Simulation summary

When Lu on Ga2AsP(110) is calculated with r2SCAN, the γ_int is -4.02 J/m².
When a titanium carbide contact to silicon(111) is calculated with r2SCAN, the γ_int is 1.18 J/m².
We ran r2SCAN on a rhodium contact to germanium(100) and found that its γ_int is -1.29 J/m².
When a nickel germanide contact to cadmium selenide (000-1) is calculated with r2SCAN, the γ_int is 1.15 J/m².
When a chromium monosilicide contact to indium phosphide (100) is calculated with r2SCAN, the γ_int is 1.47 J/m².
When an ytterbium contact to zinc selenide (001) is calculated with r2SCAN, the γ_int is -3.41 J/m².
When a hafnium carbide contact to gallium phosphide (100) is calculated with r2SCAN, the γ_int is 0.826 J/m².
When a barium contact to cadmium selenide (10-10) is calculated with r2SCAN, the γ_int is -4.34 J/m².
We ran r2SCAN on a bismuth contact to InGaAs2(110) and found that its γ_int is 0.512 J/m².
When a cadmium contact to AlGaSb2(110) is calculated with r2SCAN, the γ_int is 0.469 J/m².
When In on InP(110) is calculated with r2SCAN, the γ_int is 0.415 J/m².
When a gallium contact to InAlAs2(110) is calculated with r2SCAN, the γ_int is 0.516 J/m².
When a tantalum disilicide contact to SiGe(100) is calculated with r2SCAN, the γ_int is 1.67 J/m².
When Hf on SiGe(110) is calculated with r2SCAN, the γ_int is -0.629 J/m².
We ran r2SCAN on a hafnium disilicide contact to boron phosphide (001) and found that its γ_int is 1.16 J/m².
When an ytterbium contact to cadmium sulfide (000-1) is calculated with r2SCAN, the γ_int is -5.04 J/m².
When a cobalt disilicide contact to cadmium sulfide (0001) is calculated with r2SCAN, the γ_int is 1.51 J/m².
We ran r2SCAN on a rhodium silicide contact to In2AsP(001) and found that its γ_int is 1.23 J/m².
We ran r2SCAN on a niobium disilicide contact to InAlAs2(001) and found that its γ_int is 1.44 J/m².
When a scandium monosilicide contact to silicon(111), with Te segregation is calculated with r2SCAN, the γ_int is 0.969 J/m².
We ran r2SCAN on a gadolinium monosilicide contact to zinc selenide (001) and found that its γ_int is -1.16 J/m².
When a PtGa2 contact to gallium antimonide (100) is calculated with r2SCAN, the γ_int is 0.829 J/m².
When Ru on ZnTe(110) is calculated with r2SCAN, the γ_int is 1.62 J/m².
When an yttrium contact to gallium phosphide (100) is calculated with r2SCAN, the γ_int is -3.40 J/m².